Computed values

rhombohedral perovskite LaCuO3 (uniaxial strain ε = -3% along [0001]) was studied in r2SCAN meta-GGA, where its reflectivity R(λ = 589 nm) equals 41.55 %, its refractive index n (λ = 589 nm) equals 1.295, its Im(ñ) at 589 nm equals 1.897, its refractive index n (λ = 193 nm) equals 2.122 and its Im(ñ) at 193 nm equals 1.001.
Within OFR2, magnesium vanadium oxide (MgVO3) in Cmcm (-3% (010) biaxial strain) is found to have a reflectivity R(λ = 589 nm) of 16.34 %, a refractive index n (λ = 589 nm) of 2.184, an Im(ñ) at 589 nm of 0.552, a refractive index n (λ = 193 nm) of 2.095 and an Im(ñ) at 193 nm of 1.010.